Simulation summary

Task: estimate the r²SCAN result for neutral antisite silicon on the zinc sublattice (Si_{Zn}) in Zn2BaGeSi in I4mm (calculated in a cell of 25 atoms).
Answer: density of states N(E) averaged over approximately E_F ± 0.4 eV 0.261 states/eV per atom